* CdPb3SnTe5 (No. 160), (0001)-plane biaxial strain: +1.6%: PBEsol calculated bandgap 0.41 eV
* B2 IrAl (Pm-3m): SCAN calculated bandgap 0.00 eV